Simulation summary

[HSE06@PBE] ordered WS0.5Se1.5 in Pmn21, 2D form, 2 monolayers: calculated smallest direct gap = 1.849 eV
[PBEsol] InGaNAs in R3m: density of states within about 0.2 eV of the Fermi level = 0.304 states/eV per atom, mean Fermi velocity = 4.542 10⁵ m/s
[r²SCAN] HfO2 in Pbca, N substituting for O (4-fold site), 1 in 32: lattice constant a = 5.179 Å, lattice constant b = 5.311 Å, lattice constant c = 10.11 Å, mean distance from the doped site to its 4 nearest neighbours = 2.212 Å, change in volume per atom = 0.322 %
[rVV10] SnCdSSe in R3m, 2D form, 3 monolayers (remark: doubtful): electron affinity = 4.51 eV
[PET-OMat-S (machine-learned potential)] orthorhombic PtSi(001) in Pnma, 9.0 Å thick film: surface energy = 1.37 J/m²
[PBEsol] zinc-blende CdS (remark: doubtful): static dielectric constant = 10.2; vs experimental value: CdS (P63mc): static permittivity 8.9 (300 K)
[r²SCAN] InAlPSb in R3m, (11-20) surface, 10.8 Å film: mean distance to the nearest neighbour = 2.470 Å, distance between the film's outermost nuclei = 9.295 Å, shortest distance between two atoms = 2.302 Å
[PBE] W5Mo in Cmmm, Ta substituting for W (site 2 of 3), 20% Ta: lattice constant a = 3.197 Å, lattice constant b = 4.539 Å, lattice constant c = 13.55 Å, mean distance from the doped site to its 8 nearest neighbours = 2.797 Å, change in volume per atom = 1.777 %
[LDA] Fe2CoPt in Immm, (010) surface, 4.3 Å film (remark: doubtful: it includes the strain energy of another functional's geometry): surface energy = 2.41 J/m²
[PBEsol] ordered LiTa0.5Nb0.5O3 in R-3 (remark: without LO-TO splitting): highest zone-center phonon = 888 cm⁻¹
[PBEsol] RhPt(11-20) in R-3m, 9.5 Å thick film: surface energy = 2.56 J/m²
[PBE0@PBE] InN, (10-10) slab, ~12 Å thick: electron affinity = 4.92 eV
[r²SCAN+D3(BJ)] ZrTi2N3 in I4/mmm, neutral Zr vacancy (V_Zr), supercell size: 30 atoms: density of states within about 0.4 eV of the Fermi level = 0.326 states/eV per atom
[PBEsol+D3] PbSnI4 in P2/m (remark: doubtful: it includes the strain energy of another functional's geometry): formation energy = -0.89 eV per atom
[PBE+D3(BJ)] ZrTaSnS6 in Cm, sheet, 2 layers: density of states within about 0.2 eV of the Fermi level = 0.242 states/eV per atom
[PBEsol] VSnSe4, sheet (remark: doubtful: the average over energy may be far from the value at the Fermi level itself, and can even change the other way): density of states within about 0.4 eV of the Fermi level = 0.491 states/eV per atom